Computed values

| Formula | Symmetry | System | Method | Remark | Isotropic ¹⁷⁷Hf hyperfine coupling a [MHz] | Axial ¹⁷⁷Hf hyperfine coupling b (A∥ = a + 2b) [MHz] |
|---|---|---|---|---|---|---|
| monoclinic HfO2 | P2_1/c | magnesium incorporated on the hafnium sublattice neighboring tantalum incorporated on the hafnium sublattice, charge 0, spin 1/2, about C1 symmetry, nucleus: Hf with 7 O at 2.03 to 2.21 Å, 2.17 Å from the atom with the most spin | HSE06 | this charge is never the stable one; the isotropic part lacks core polarization | -19.1 | -0.88 |